DFT results

[PBEsol] Mn₂Bi₃(101̄1) surface (R3̄c, No. 167), 8.5 Å film: E_surf = 0.8 J m⁻²